HSE predicts that V_O + H near the interface of a-HfO2 on a-Al2O3 (0.1 Å into the a-Al2O3 from interface 1) (remark: one site in one model; the defect moves or rebonds away from this site; a lower structure may be missing; the passivant doesn't stay bonded at the defect; a nearby site is lower; a lower state of another sort isn't counted; includes a wider rearrangement of the stack; not checked against measurements) has an E_bind of H (isolated-atom reference, positive = stable against loss of the atom), same charge +2 with and without the atom of -0.19 eV.

one-shot HSE06 on r2SCAN+rVV10 orbitals and geometries gives a free-standing (110) film of 6 cation layers cut from rutile (P42/mnm) TiO2 (2×1 cell, bare, doped with 2 Ga for Ti and 1 O vacancy per 38 Å² cell, dopants in the second cation layer) (remark: not checked against measurements) a solution energy (taking up β-Ga2O3 and giving off rutile TiO2) of 0.918 eV per Ga.

HSE06-D3(BJ)//r2SCAN+rVV10 predicts that the etch reaction 1/2 Cu2O(s) + CF3COOH(g) → Cu(CF3COO)(g) + 0.5 H2O(g) of periodic bulk crystal of Cu2O (Pn-3m) (remark: only r2SCAN+rVV10 has a lab check's verdict) has an overall reaction energy per atom removed of 2.22 eV.

harmonic transition-state theory on optB88-vdW//rev-vdW-DF2 predicts that RhH(PF3)4* → RhH(PF3)3* + PF3* on NH-precovered Rh(111) (5.7 NH/nm²) (in-plane cell area 1.57 nm²) (remark: the same calculation in rev-vdW-DF2 missed its lab check on clean surfaces' barriers; an adsorbed state may be short-lived; may be too fast, as any rise to the separated fragments isn't counted) has a log10 k_f(200 °C) in s⁻¹ of 11.1, a log10 k_f(300 °C) in s⁻¹ of 11.3 and a log10 k_f(400 °C) in s⁻¹ of 11.5.

RPBE//rev-vdW-DF2 gives the reaction Si3H8* → SiH3SiH2* + SiH3* on Co/Si-terminated CoSi(100) precovered with 3.2 Me-amd per nm² (1.56 nm² cell, Me-amd: N,N'-dimethylacetamidinate) (remark: it may split as it lands; the layer has a lower arrangement that the search missed; the barrier may be far too high, as the path may not begin at the reactant's lowest pose; the barrier may be too low, as DFT didn't follow the whole path; the reactant is unbound in this method, so this means little) an activation energy from the adsorbed reactant of 3.33 eV.

r²SCAN predicts that Si on C's site at the C core of the 90° Shockley partial in SiC (F-43m) (Burgers vector 1/6⟨112⟩, line along ⟨110⟩, glide plane (111), core structure: glide set, with the double-period reconstruction, one defect per 12.3 Å of line) (remark: this method missed its lab check in Si) has a binding energy to the dislocation (positive = attractive) at a Fermi level 0.52 eV above the VBM of 3.10 eV and a binding energy to the dislocation (positive = attractive) at a Fermi level 1.72 eV above the VBM of 3.10 eV.

PBEsol on HSE06 geometries predicts that a nitrogen–lithium defect pair (N_O–Li_Ga) in β-Ga2O3 (defect charge 0, electron spin 1/2, O site with 3 O–Ga bonds averaging 1.91 Å and Ga site with 6 Ga–O bonds averaging 2.00 Å, symmetry approx. C1) has a total gallium spin population of 0.01 electrons, a total lithium spin population of 0.01 electrons, a total nitrogen spin population of 0.66 electrons and a total oxygen spin population of 0.33 electrons.

LAK on r2SCAN geometries gives an O atom (bonded to 1 Ga and 2 Zn; 3.30 Å from the defect) at interstitial H (charge +1; as a hydroxyl; nearest metals Zn at 2.4 Å, Zn at 2.5 Å, Zn at 2.6 Å, Zn at 2.6 Å and Ga at 2.8 Å) in Ga-Zn-O in the amorphous phase (Ga:Zn at. ratio 1:5) (remark: such values missed their lab check; a learned potential made the glass) a ¹⁷O NMR quadrupolar coupling parameter C_Q of 3.00 MHz.

optB86b-vdW on r2SCAN geometries predicts that zinc substituting for silicon (Zn_Si) in TiSi (Pnma) (remark: not checked against measurements) has a Zn impurity formation energy, referenced to bulk Zn and bulk Si of 1.13 eV.

r²SCAN gives a Ge vacancy near the interface of SiO2 on Si0.75Ge0.25(001) strained to Si (4.7 Å into the Si0.75Ge0.25 from interface 2, at a site bonded to 1 Ge + 3 Si) (remark: one site in one model; one charge is only metastable; the same calculation in HSE06 missed its lab check) a thermodynamic charge-state transition energy (+2/+1) from the valence band top of Si0.75Ge0.25 of -0.49 eV.

r2SCAN on HSE06 geometries predicts that a tantalum–scandium defect pair (Ta_Hf–Sc_Hf) in baddeleyite-type HfO2 (charge +1, spin 1/2, about C1 symmetry, nucleus: Hf with 7 O at 2.04 to 2.24 Å, 2.24 Å from the atom with the most spin) (remark: the isotropic part lacks core polarization) has an isotropic hyperfine coupling constant of ¹⁷⁷Hf of -13.6 MHz and a ¹⁷⁷Hf dipolar HFC A_dip (A∥ = A_iso + 2A_dip) of -0.58 MHz.

r2SCAN+rVV10 on rev-vdW-DF2 geometries predicts that an ordered monolayer of the sulfonic acid C18H38O3S (R-SO3H → RSO3* + ½ H2, R = octadecyl) on bare Ag(111) substrate (packing density 4.63 molecules/nm², 1 per supercell) (remark: this kind of calculation missed its lab check; such changes were mostly too negative) has a ΔΦ of -1.03 eV.